r2SCAN+rVV10+SOC predicts that C₁₀H₉BrClNO₂ (P2₁) (pressure: 8 GPa) (remark: doubtful: the cell isn't fully relaxed) has a hole conductivity effective mass (directional harmonic mean) of 2.465 mₑ.

DFT-PBEsol predicts that a free-standing 2D crystal of SnS₂ (biaxial in-plane strain ε = -1.2%) has a hole conductivity effective mass (directional harmonic mean) of 0.435 mₑ, an energy difference ΔE with respect to the unstrained lattice of 3.437 meV per atom and a mean normal membrane stress (tension positive) of -1.178 N/m.

TM gives BeO₂ (Pa-3) (remark: doubtful) a hole conductivity effective mass (directional harmonic mean) of 1.071 mₑ.

DFT-PBEsol predicts that Na₂InBO₄ (I-4) (remark: doubtful) has a hole conductivity effective mass (directional harmonic mean) of 2.962 mₑ.

DFT-PBEsol predicts that Cs2CdPbO4 (P-1) (remark: doubtful) has a hole conductivity effective mass (directional harmonic mean) of 1.992 mₑ.

DFT-r2SCAN predicts that Bi₂Si₃O₉ (P6₃/m) has a hole conductivity effective mass (directional harmonic mean) of 1.966 mₑ.

PBEsol+D3(BJ) predicts that AsOF (P2₁) (biaxially strained by -0.5% in the (010) plane) has a hole conductivity effective mass (directional harmonic mean) of 1.805 mₑ.

DFT-PBEsol gives InAl₂AsSb₂ (Cm) (remark: doubtful) a hole conductivity effective mass (directional harmonic mean) of 0.122 mₑ.

DFT-PBEsol predicts that Ca₂Ag₂Bi₂Se₃S₃ (Pm) has a hole conductivity effective mass (directional harmonic mean) of 0.686 mₑ.

DFT-r2SCAN predicts that LiGe₂P₃ (Cc) has a hole conductivity effective mass (directional harmonic mean) of 0.286 mₑ.

DFT-r2SCAN predicts that SnSi5 (Fmm2) (remark: doubtful: the gap is so narrow that the bands may be inverted) has a hole conductivity effective mass (directional harmonic mean) of 0.248 mₑ.

HSE06+D3 predicts that C₁₀H₁₀O₂S₂ (C2/c) (+1.5% (010) biaxial strain, out-of-plane dimension fixed) (remark: doubtful) has a hole conductivity effective mass (directional harmonic mean) of 3.933 mₑ.